Computed values

Ga-Zn-O in the amorphous phase (Ga:Zn at. ratio 1:5), Zn atom (bonded to 3 O; to 4 O without the defect; 2.55 Å from the defect) at an O vacancy (charge +2; the missing O was bonded to 4 Zn; nearest metals Zn at 2.1 Å, Zn at 2.6 Å, Zn at 2.7 Å, Zn at 2.8 Å and Zn at 3.4 Å) by HSE06 on r²SCAN geometries (remark: such values missed their lab check; a learned potential made the glass) → ⁶⁷Zn quadrupole coupling C_Q (eQV_zz/h) 48.8 MHz
Ga-Zn-O in the amorphous phase (Ga:Zn at. ratio 1:2), Zn atom (with a share of the trapped electrons; neighbours O at 1.97, 2.02 and 2.18 Å; nearest metal Zn at 2.45 Å; 1.6 Å from the defect) at an O vacancy with one H 3.9 Å away (charge -1; as H on metal; the missing O was bonded to 1 Ga and 3 Zn; the metals nearest to the vacant site are Zn at 1.5 Å, Zn at 1.6 Å, Zn at 1.8 Å, Zn at 2.0 Å and Zn at 3.3 Å) by r²SCAN (remark: such values missed their lab check; a learned potential made the glass; metals trap two of the electrons, and in HSE06 such forms are almost never as stable as charge +1) → ⁶⁷Zn quadrupole coupling C_Q (eQV_zz/h) -20.9 MHz, asymmetry parameter η of the electric field gradient tensor 0.78